Calculated properties

## Na–Zn pair (neutral atoms, isolated), sign convention: + for a positive Zn end, state: lowest found
scalar-relativistic r²SCAN results
electric dipole moment μ(r = 2.8 Å): -1.07 D